Computed values

NH2 adsorbed on Rh(211) precovered with 1.7 hfac per nm², 1.78 nm² cell, hfac: hexafluoroacetylacetonate | rev-vdW-DF2 (remark: the layer has a lower arrangement that the search missed; the search may have missed a lower arrangement of the layer) | shortest adsorbate-to-substrate N–Rh bond distance: 2.04 angstrom | N–H bond length in the adsorbate: 1.02 angstrom